Simulation summary

Task: estimate the r2SCAN result for a neutral missing Ge atom (v(Ge)) (site 3 of 4) in Pt4Ni4Ge5Si3 in Cm (32-atom simulation cell, with respect to the elemental phases).
Answer: ΔEf 1.0 eV

Task: estimate the LDA result for a neutral O vacancy (site 3 of 4) in O2I in P21/c (24-atom cell, O-rich) (remark: doubtful: it includes the strain energy of another functional's geometry).
Answer: ΔEf 0.9 eV

Q: What does PBEsol give for a neutral missing Al atom (v(Al)) (site 3 of 3) in Ti7CuAl6 in P2/m (28-atom simulation cell, with respect to the elemental phases)?
A: The ΔEf is 2.8 eV.

Q: What does r2SCAN give for neutral antisite Sr on the Sc sublattice (Sr(Sc)) in Sr2ScZrO6 in P21/c (40-atom simulation cell, with respect to the elemental phases)?
A: The ΔEf is 6.4 eV.

Task: estimate the N12 result for a neutral missing Rh atom (Va(Rh)) in Ta3V3Rh2 in R32 (32-atom simulation cell, with respect to the elemental phases) (remark: doubtful: it includes the strain energy of another functional's geometry).
Answer: ΔEf 4.8 eV

Q: What does r2SCAN give for neutral antisite Ir on the Fe sublattice (Ir(Fe)) in Fe2Ir9Rh in P4/mmm (48-atom simulation cell, with respect to the elemental phases) (remark: doubtful: the cell may not be fully relaxed)?
A: The ΔEf is 0.2 eV.

Q: What does HSE06 give for a neutral missing Mn atom (v(Mn)) (site 1 of 2) in ZnMn2SnO6 in R3 (40-atom simulation cell, with respect to the elemental phases) (remark: doubtful: it includes the strain energy of another functional's geometry)?
A: The ΔEf is 5.3 eV.

Task: estimate the PBEsol result for a neutral missing Cs atom (v(Cs)) in Cs2TiP2 in Ibam (30-atom simulation cell, with respect to the elemental phases).
Answer: ΔEf 1.8 eV

Q: What does HSE06 give for a neutral O vacancy (next to 2 In, 1 Mg and 1 Zn) in MgZnIn4O8 in R3m (28-atom cell, from the pure elements)?
A: The ΔEf is 4.3 eV.

Task: estimate the r2SCAN+rVV10+SOC result for neutral interstitial N (N(i)) in TaNb7 in I4/mmm (supercell of 32 atoms, under tantalum-rich conditions).
Answer: ΔEf -2.8 eV

Task: estimate the PET-OMat-S (machine-learned potential) result for a neutral missing Se atom (v(Se)) (site 8 of 8) in TaWMo2Se8 in Cm (24-atom simulation cell, with respect to the elemental phases) (remark: doubtful: it includes the strain energy of another functional's geometry).
Answer: ΔEf 2.9 eV

Task: estimate the mBEEF result for neutral antisite Ru on the Al sublattice (Ru(Al)) (11-fold site) in TiRuAl5 in P4/mmm (28-atom simulation cell, with respect to the elemental phases) (remark: doubtful: it includes the strain energy of another functional's geometry).
Answer: ΔEf 0.6 eV

Task: estimate the r2SCAN+rVV10 result for a neutral Cl interstitial (Cl(i)) in SnClBr in Pnma (24-atom simulation cell, with respect to the elemental phases).
Answer: ΔEf 0.4 eV

Task: estimate the HSE06 result for a neutral missing Ir atom (v(Ir)) (site 3 of 4) in W2Ir9Pt in P4/mmm (48-atom simulation cell, with respect to the elemental phases) (remark: doubtful: it includes the strain energy of another functional's geometry).
Answer: ΔEf 3.4 eV

Task: estimate the PET-OMAD-S (machine-learned potential) result for a neutral Mo vacancy (14-fold site) in Mo3Si4 in I4/mmm (35-atom cell, Si-rich).
Answer: ΔEf 2.1 eV

Q: What does PET-OMat-S (machine-learned potential) give for neutral antisite Rh on the Sb sublattice (Rh(Sb)) (site 3 of 3) in La2Rh3AuSb4 in P-4m2 (30-atom simulation cell, with respect to the elemental phases)?
A: The ΔEf is 2.1 eV.

Task: estimate the PBEsol result for a neutral missing Ga atom (v(Ga)) in La3GaO in P4/mmm (25-atom simulation cell, with respect to the elemental phases).
Answer: ΔEf 1.2 eV

Q: What does PET-OMat-S (machine-learned potential) give for a neutral Te interstitial (Te(i)) in AgMnInTe3 in P1 (36-atom simulation cell, with respect to the elemental phases)?
A: The ΔEf is 1.2 eV.

Task: estimate the HSE06 result for neutral antisite In on the Zn sublattice (In(Zn)) in ZrCoZnIn in F-43m (32-atom simulation cell, with respect to the elemental phases) (remark: doubtful: it includes the strain energy of another functional's geometry).
Answer: ΔEf 1.1 eV

Task: estimate the HSE06 result for neutral antisite W on the Ge sublattice (W(Ge)) in W3Ge in Pm-3n (supercell of 32 atoms, under tungsten-rich conditions) (remark: doubtful: it includes the strain energy of another functional's geometry).
Answer: ΔEf 1.0 eV

Task: estimate the r2SCAN result for a neutral missing Hf atom (v(Hf)) in Hf2ZrCo9 in C2/m (36-atom simulation cell, with respect to the elemental phases) (remark: doubtful).
Answer: ΔEf 2.5 eV

Task: estimate the HSE06 result for a neutral O vacancy (site 2 of 3) in BaGeAs2O8 in C2/m (36-atom cell, from the pure elements) (remark: doubtful: two programs disagree under PBEsol).
Answer: ΔEf 2.2 eV

Task: estimate the r2SCAN result for a neutral missing Al atom (v(Al)) in EuGa2Al2 in I4/mmm (25-atom simulation cell, with respect to the elemental phases) (remark: doubtful: it includes the strain energy of another functional's geometry).
Answer: ΔEf 0.8 eV

Q: What does TM give for neutral antisite Fe on the Ta sublattice (Fe(Ta)) in K3Ta2FeO9 in P-3m1 (30-atom simulation cell, with respect to the elemental phases) (remark: doubtful: it includes the strain energy of another functional's geometry)?
A: The ΔEf is 8.1 eV.